Computed values

orthorhombic thallium calcium chloride (TlCaCl3) [Cmcm, orthorhombic]
functional: r2SCAN+rVV10
energy of formation: -2.19 eV per atom

trigonal VMoC [P3m1, trigonal]
functional: GGA-PBEsol
energy of formation: -0.37 eV per atom

triclinic Ni3Fe4(PO4)6 [P-1, triclinic]
functional: r2SCAN+U
energy of formation: -2.13 eV per atom

triclinic Zn7Ta8VO28 [P1, triclinic]
functional: r²SCAN
energy of formation: -2.60 eV per atom

rhombohedral Fe2Rh2Al [R-3m, rhombohedral]
functional: r²SCAN
energy of formation: -0.46 eV per atom

Hg3Cd8RuTe12 [P1]
functional: r2SCAN+rVV10
energy of formation: -0.30 eV per atom

Hf20VAg3Sn12 [P-31m]
functional: GGA-PBEsol
energy of formation: -0.36 eV per atom

tetragonal LiPdBi [I4mm, tetragonal]
functional: r²SCAN
energy of formation: -0.41 eV per atom